compound; symmetry; system; functional; remark; ²⁹Si isotropic hyperfine coupling constant [MHz]; ²⁹Si dipolar hyperfine coupling T (A∥ = a_iso + 2T) [MHz]
diamond cubic Si; Fd-3m; interstitial Mn, charge +2, spin 5/2, about Td symmetry, nucleus: Si with 4 Si at 2.35 to 2.36 Å, 4.54 Å from the atom with the most spin, mean of 12 alike; HSE06; the isotropic part lacks core polarization; -1.06; -0.24